Calculated properties

Cu1 Hf5 Sb3 (P6$_3$/mcm), relaxed using the r2SCAN functional by PBEsol -> ρλ along the a axis at constant λ 37.9 ×10⁻¹⁶ Ω m², ρ₀λ product along c (constant mean free path approximation) 12.3 ×10⁻¹⁶ Ω m², resistivity scaling figure of merit ρλ (constant-λ approximation, from orientation-averaged σ) 22.4 ×10⁻¹⁶ Ω m²
Mo-substitutional Pt in freestanding ML 2H-MoTe$_2$ by r2SCAN+rVV10 (remark: not checked against measurements) -> charge-neutral formation energy from face-centered cubic platinum and body-centered cubic molybdenum 2.02 eV
P21/c ZrO$_2$ with 6.25% of the cations replaced by Ge, -2% biaxial strain relative to the polar phase's (001) plane, lowest-energy orientation for this phase, one Zr$_{30}$Ge$_2$O$_{64}$ SQS cell by LDA (remark: not checked against measurements) -> ΔE vs. polar Pca21 film -34.0 meV per formula unit
amorphous MoO$_3$ surface bearing 4.1 OH groups per square nanometer, a model of the native oxide on Mo metal, reaction Hf(NMe2)4 → Hf(NMe2)3* + NMe2* (Hf(NMe2)4 = tetrakis(dimethylamido)hafnium) at a full inhibitor layer of (dimethylamino)trimethylsilane (bound by SiMe3(NMe2) + H* → SiC3H9* + C2H7N; 2.7 per nm²), 1.46 nm² periodic slab, gas held at 10 Pa by transition-state theory on r2SCAN+rVV10 (remark: not checked against measurements; a surface atom is drawn up, over an unknown barrier; from a constrained structure, not a true saddle; one patch of a glass that a learned potential made; with estimated vibrations) -> log10 A (s⁻¹), reaction from the adsorbed state, 250 °C 9.9, log k (base 10, k in s⁻¹) for the surface reaction from the adsorbed state at 250 °C 3.6